N on C's site with added H near the interface of nitrided SiO2 on the polar faces of 4H-SiC, 1.4 Å into the 4H-SiC from interface 1, the Si face, (0001), of 4H-SiC against nitrided SiO2 by DFT (r2SCAN) (remark: one site in one model; not checked against measurements) → hydrogen binding energy (> 0 if bound) relative to the interstitial 4.9 Å within 4H-SiC, EF at the CBM of 4H-SiC 0.84 eV